{"compound": "clean RuAl(110)", "system": "surface Ru atom (bonded to 6 Al and 4 Ru, and to C of the adsorbate; 0.1 Å above the adsorbate-free surface's top heavy atom; one of 2 alike) beside reacted InMe3 (split into CH3In (on Al and Ru) and 2 × CH3 (on Al and Ru)), coverage = 1.00/nm2", "method": "PBEsol ΔSCF on r2SCAN+rVV10 geometries", "remark": "its lab check passed, but had no case like this; other products may be lower", "Ru 3d5/2 relative binding energy (substrate line set to zero) [eV]": 0.12}